Calculated properties

orthorhombic AuBa [No. 62] / DFT-r2SCAN / magnetization M 0.00 μB/atom
trigonal SnTiO3 [No. 162] / r2SCAN with independent particles and HSE06's gap, where absorption reaches 1 per μm (remark: by direct transitions alone, 0.39 eV above the indirect gap) / absorption onset (α = 1 μm⁻¹) 3.55 eV
K2NiF6 [Fm-3m] / DFT-HSE06 / theoretical band gap E_g 4.57 eV
orthorhombic GaLa3O6 [No. 36] / DFT-HSE06 / V/N 15.7 Å³ per atom
cubic Ga3Lu [No. 221] / isotropic Eliashberg theory in PBEsol / T_c (isotropic Migdal–Eliashberg) 1.5 K; vs lab value: superconducting temperature = 2.3 K
Li15Cu8Ge6 [R-3m] / BEEF-vdW / magnetization M 0.00 μB/atom
trigonal Pd2Te4Se3 [No. 157] / DFT (LDA) / magnetization M 0.00 μB/atom
Li3SbBr6 [C2/m] / r2SCAN+rVV10 / crystal density 3.99 g/cm3 / energy relative to the most stable decomposition products 28 meV/atom / cohesive energy of the solid 2.93 eV per atom